crystal; symmetry; case; method; result
tetragonal YZnAsO; P4/nmm; (101) slab, top layer As, then ZnO; r²SCAN; surface energy 1.0 J/m2
α-Al2O3; R-3c; F on O's site next to interstitial H; r²SCAN; "transition level above valence band (+2/0) 4.06 eV; transition level above valence band (0/-2) 6.98 eV"
orthorhombic potassium strontium orthophosphate (KSrPO4); Pnma; (001) slab, top layer Sr, then 2 O; r²SCAN; surface energy 0.7 J/m2
Ni3PtSe8; R-3m; -; r2SCAN+rVV10; computed band gap with spin-orbit coupling 0.00 eV
monoclinic C14H14Cl2N4Pb; P2/c; (001) slab, top layer Cl (out of CCl), then H, Pb, C, NH, CCl and H, from the bulk band edges; HSE; electron affinity 4.0 eV
monoclinic Ag2CdSnSe3S; Cm; (11-2) slab, top layer Se, then Sn, Se and Ag, from the bulk band edges; r2SCAN+rVV10; electron affinity 5.2 eV
alpha-cristobalite germanium(IV) oxide; P4_12_12; (001) slab, top layer O, then Ge; r²SCAN; "filled surface states above valence top 1.45 eV; tensile surface stress averaged over directions -0.2 N/m"
alpha-Hf2O(PO4)2; C2/m; (20-1) surface, ending in O over O and P, from the bulk band edges; HSE; electron affinity 2.4 eV